First-principles data

| formula | space group | theory | result |
|---|---|---|---|
| Cs2LiYF6 | Fm-3m, cubic | HSE06 | theoretical direct band gap 9.52 eV; mass density 4.52 g/cc; decomposition energy (negative if stable) 46 meV per atom |
| Ti5Se3S3Cl8 | P3, trigonal | HSE06 | theoretical direct band gap 0.80 eV |